We ran RPBE ΔSCF on r²SCAN+rVV10 geometries on a surface Co atom (bonded to 7 Si, and to N of the adsorbate; 0.5 Å below the adsorbate-free surface's top heavy atom) beside intact adsorbed NH2 on (111)-oriented CoSi2 with a bare surface ending in the atomic planes Si, Co, Si (adsorbed at a surface density of 0.91 × 10¹⁴ per cm²) (remark: its lab check passed, but had no case like this; its calibration, in a metal, may not carry over) and found that its Co 2p3/2 core-electron binding energy (CEBE) from E_F on a scale anchored to one measured line is 778.40 eV.
We ran LAK on r²SCAN geometries on an O atom (bonded to 1 In, 2 Ga and 1 Zn at 1.86 to 2.49 Å) in amorphous In-Ga-Zn oxide (In:Ga:Zn = 2:3:1) (defect-free, quenched sample 1) (remark: such values missed their lab check; a learned potential made the glass) and found that its ¹⁷O quadrupole coupling C_Q (eQV_zz/h) is 2.92 MHz.
We ran ωB97M-V/SMD//B3LYP-D4 on the fourth transition state in the aqueous cleavage of the Si-N bond of Si(OSiH3)2(NH2)-NHSiH3 (a cluster model of silicon oxynitride) by HF2⁻ (3 further explicit waters, etchant at 1 mol/L, associative path; at this point: H transfer) and found that its Wiberg bond order (WBO) of the silicon–nitrogen bond to the leaving group is 0.40, its IAO net charge q(Si) of the central atom is 1.83 e and its net atomic charge of the leaving N from IAO population analysis is -0.92 e.
When C2H2* → 2 CH* on CO-precovered Rh(111) (6.0 CO/nm²) (supercell area of 1.01 nm²) is calculated with harmonic transition-state theory on RPBE//rev-vdW-DF2 (remark: any barrier to entering the layer is left out), the log10(reaction probability per collision from the gas) at 300 °C, site blocking by the layer ignored is 0.0.
We ran RPBE//rev-vdW-DF2 on the reaction cod* → cyclo[CCH2CH2CHCHCH2CH2CH]* + H* on Si-terminated IrSi(011) (axes b < a < c) (cod: 1,5-cyclooctadiene) (remark: not checked against measurements) and found that its reaction energy at infinite separation of the adsorbed species is 0.48 eV.
When a Ga atom (bonded to C) of gaseous methylgallium (GaMe) (free gas-phase molecule) is calculated with PBEsol ΔSCF on r²SCAN+rVV10 geometries (remark: its lab check passed, but lacked some of these elements; its calibration, in a metal, may not carry over), the Ga 2p3/2 core-electron binding energy (CEBE) relative to vacuum after calibration to a single measured line is 1124.29 eV.
When the band of the antisymmetric Hf-O stretch of OH bonded to two Hf (one mode per cell) on amorphous HfO2 surface model (OH coverage = 6.7 nm⁻²) (1.2 nm² surface cell) is calculated with DFT-PBEsol (remark: one small patch, and a learned potential made the glass), the average length of the bonds undergoing the stretching vibration is 2.066 Å.
When 12.3 H atoms per nm² between two hcp Ru(0001) crystals (stacking from bottom to top, close-packed rows parallel) is calculated with RPBE (remark: the same calculation in r2SCAN missed its lab check; an idealized interface), the work of separation at the weakest cut is 3.09 J/m^2.